FeHfF6 (space group Fm-3m) | PBEsol | D(E) averaged from about 0.4 eV below to about 0.4 eV above EF 0.510 states/eV per atom | degree of spin polarisation around EF -100 % | maximum local spin moment 3.431 μ_B
TiVO4 (space group I4_1md) | r2SCAN | D(E) averaged from about 0.4 eV below to about 0.4 eV above EF 0.260 states/eV per atom | degree of spin polarisation around EF 99.67 % | maximum local spin moment 0.881 μ_B
Sr2Au3Bi (space group Fmmm), neutral Au interstitial, 36-atom cell | optB88-vdW | D(E) averaged from about 0.4 eV below to about 0.4 eV above EF 0.318 states/eV per atom
Mg4AuSn (space group R-3m), neutral O interstitial, simulation box of 24 atoms | PBEsol | D(E) averaged from about 0.4 eV below to about 0.4 eV above EF 0.383 states/eV per atom